DFT results

Formula & Symmetry & Case & Method & Remark & Surface energy [J/m2] & experimental value \\
\hline
B1 ZrC & - & (001) surface, slab thickness = 14.0 Å & DFT-PBEsol & - & 1.81 & ZrC (Fm-3m): mean surface energy = 0.9 J/m² \\
HgZnSe2 & R3m & (11-20) surface, 4.1 Å film & DFT-PBEsol & - & 0.21 & - \\
CoPtAgAl & F$\bar{4}$3m, No. 216 & (110) surface, slab thickness = 4.3 Å & EAM (force field) & - & 1.23 & - \\
akimotoite (MgSiO3) & R-3 & (11-20) surface, 7.1 Å film & optB88-vdW & doubtful: it includes the strain energy of another functional's geometry & 1.67 & - \\
thortveitite (Sc$_{2}$Si$_{2}$O$_{7}$) & C2/m, No. 12 & (110) surface, slab thickness = 5.1 Å & PET-OMAD-S (machine-learned potential) & - & 1.02 & - \\
cubic BAs & F$\bar{4}$3m, No. 216 & (110) surface, slab thickness = 15.3 Å & r²SCAN+D3(BJ) & doubtful: it includes the strain energy of another functional's geometry & 1.81 & - \\
ordered GeS$_{0.2}$Te$_{0.8}$ & Cm, No. 8 & (010) surface, slab thickness = 8.3 Å & DFT (LDA) & doubtful: it includes the strain energy of another functional's geometry & 0.43 & - \\
ordered ZnS$_{0.75}$Se$_{0.25}$ & Cm, No. 8 & (010) surface, slab thickness = 9.8 Å & r²SCAN+rVV10 & doubtful: it includes the strain energy of another functional's geometry & 0.63 & - \\
MnCoPdNi & Pmm2, No. 25 & (110) surface, slab thickness = 4.2 Å & revPBE & doubtful: it includes the strain energy of another functional's geometry & 1.70 & - \\
HfVN$_{2}$ & P$\bar{6}$m2, No. 187 & (11$\bar{2}$0) surface, slab thickness = 8.9 Å & DFT-r2SCAN & - & 2.15 & - \\
ordered Hf$_{0.5}$Zr$_{0.5}$O$_{2}$ & C2/m, No. 12 & (100) surface, slab thickness = 17.7 Å & DFT-PBE & doubtful: the cells may differ in a second way, such as a distortion that only some of them made, so their differences needn't come from the stated change & 0.59 & - \\
GeSc$_{2}$Se$_{2}$Te$_{2}$ & Imm2, No. 44 & (100) surface, slab thickness = 8.5 Å & PW91 & doubtful: it includes the strain energy of another functional's geometry & 0.21 & - \\
Ag$_{2}$CuIn & P3m1, No. 156 & (11$\bar{2}$0) surface, slab thickness = 4.5 Å & DFT-r2SCAN & doubtful: it includes the strain energy of another functional's geometry & 0.78 & - \\
InGaAlSb$_{3}$ & Imm2, No. 44 & (100) surface, slab thickness = 4.4 Å & DFT-PBEsol & - & 0.45 & - \\
FePtGeSi & P2$_{1}$, No. 4 & (100) surface, slab thickness = 14.2 Å & DFT-PBEsol & doubtful: it includes the strain energy of another functional's geometry & 1.33 & - \\
Sr2SeS & P4/mmm & (110) surface, 9.3 Å film & PBE+D3(BJ) & doubtful: it includes the strain energy of another functional's geometry & 0.54 & - \\
AuInSe$_{2}$ & R3m, No. 160 & (11$\bar{2}$0) surface, slab thickness = 4.3 Å & DFT-PBE & doubtful: it includes the strain energy of another functional's geometry & 0.06 & - \\
Si5C2Ge3 & I-4m2 & (100) surface, 5.4 Å film & DFT (LDA) & doubtful: it includes the strain energy of another functional's geometry & 1.25 & - \\
Ga$_{3}$PAsSb & Imm2, No. 44 & (100) surface, slab thickness = 6.0 Å & DFT-r2SCAN & doubtful: it includes the strain energy of another functional's geometry & 0.72 & - \\
zinc blende ZnS & F$\bar{4}$3m, No. 216 & (110) surface, slab thickness = 7.7 Å & DFT-PBE & - & 0.41 & - \\
InTe & Fm$\bar{3}$m, No. 225 & (001) surface, slab thickness = 18.9 Å & PW91 & doubtful: it includes the strain energy of another functional's geometry & 0.20 & - \\
VN & P6$_{3}$/mmc, No. 194 & (11$\bar{2}$0) surface, slab thickness = 6.9 Å & PET-MAD-S 1.6 (machine-learned potential) & - & 3.11 & - \\
hcp Zr & - & (0001) surface, slab thickness = 10.2 Å & DFT-PBEsol & - & 1.79 & Zr (α (hcp), P63/mmc): mean surface energy = 1.9 J/m² \\
SnSeTe & P3m1, No. 156 & (11$\bar{2}$0) surface, slab thickness = 10.3 Å & PET-OMAD-S (machine-learned potential) & - & 0.36 & - \\